Calculated properties

Crystal  System  Method  Remark  log10 of the net rate per site in s⁻¹ at 150 °C, ignoring competing reactions  log10 of the net rate per site in s⁻¹ at 250 °C, ignoring competing reactions  log10 of the net rate per site in s⁻¹ at 350 °C, ignoring competing reactions
a-Si3N4 with 4.3 NH2/nm² and 4.3 NH/nm²  reaction N-H* + Hf(MeCp)2Me(OMe) → N-Hf(MeCp)2Me* + MeOH (Hf(MeCp)2Me(OMe) = methoxo(methyl)bis(methylcyclopentadienyl)hafnium) at a full inhibitor layer of butanal (bound by butanal → C4H8O*; 0.9 per nm²), A = 1.16 nm², P = 10 Pa  transition-state theory on rev-vdW-DF2//r2SCAN+rVV10  not checked against measurements; its edge-sharing tetrahedra may be unusually reactive; one patch of a glass that a learned potential made; the slab has a lower form; with estimated vibrations  -7.8  -7.2  -6.7
amorphous SiO2 with 4.1 OH per nm²  reaction [C11H19O2]* + Mo(CO)6 → [C11H19O2]Mo(CO)5* + CO at a full inhibitor layer of 2,2,6,6-tetramethyl-3,5-heptanedione (enol) (bound by Hthd + OH* → C11H19O2* + H2O; 1.4 per nm²), 1.45 nm² cell, gas at 10 Pa  transition-state theory on r2SCAN+rVV10  not checked against measurements; an unconfirmed saddle; one patch of a glass that a learned potential made; the reference layer relaxed to a lower form; the slab has a lower form; with estimated vibrations  -19.0  -15.5  -13.0